Calculated properties

Q: What does r2SCAN+U+rVV10 give for monoclinic TlMnFe2Br8 [Cm]?
A: The electron mass (along b) is 3.0 m_e and the electron mass (along a) is 11 m_e.

Task: estimate the r2SCAN result for tetragonal CaMgB12 [P4/mmm].
Answer: electron mass (in the ab plane) 0.29 m_e and electron mass (along c) 0.34 m_e

Task: estimate the r2SCAN+rVV10 result for monoclinic HfS2Cl2 [C2/m].
Answer: electron mass (at 3° from [101]) 1.1 m_e, electron mass (along [10−1]) 2.5 m_e and electron mass (along b) 3.2 m_e

Q: What does r2SCAN+rVV10 give for beta-KBiP2Se6?
A: The electron mass (along b) is 1.9 m_e, the electron mass (at 3° from [10−1]) is 2.1 m_e and the electron mass (at 19° from [101]) is 3.1 m_e.